First-principles data

With PET-MAD-S 1.6 (machine-learned potential), we obtain for a (100)-oriented monoclinic Au3Cu4Rh surface (C2/m, monoclinic) (film 4.0 angstroms in thickness) a surface energy γ of 1.55 J/m^2.
With HSE06, we obtain for scheelite LuNbO4 (I41/a) a calculated electronic band gap of 5.49 eV.
With PBEsol, we obtain for the point defect I_Se (2-fold site) in a sheet of GaSbSe2Te (1 of 8 replaced) an energy of substitution of -0.09 eV.
With MS-B86bl, we obtain for monoclinic Fe2V6Zr (C2/m, monoclinic) an electronic DOS in a window of about ±0.4 eV centered on the Fermi energy of 0.926 states/eV per atom.
Calculations on orthorhombic GaO (Immm, orthorhombic) with PBEsol yield a bulk modulus of 105 GPa.
With PBEsol+D3(BJ), we obtain for Be8Se5O3 (Cm) a CBM effective mass of 0.42 m0.
Calculations on a (110)-oriented monoclinic As4Au2La3 surface (C2/m, monoclinic) (film 7.9 angstroms in thickness) with vdW-DF3-opt2 yield an electronic DOS in a window of about ±0.2 eV centered on the Fermi energy of 0.410 states/eV per atom.
With r²SCAN, we obtain for trigonal ordered Hf0.5Ti1.5CAs (P3m1, trigonal) an electronic DOS in a window of about ±0.4 eV centered on the Fermi energy of 0.527 states/eV per atom.